monoclinic HfO2 (space group P21/c), W on Hf's site next to a vacancy of Hf, net spin 0 μB at charge -2 and 1 μB at charge -3
functional: HSE
transition level above valence band (-2/-3): 3.96 eV
transition level below conduction band (-2/-3): 1.76 eV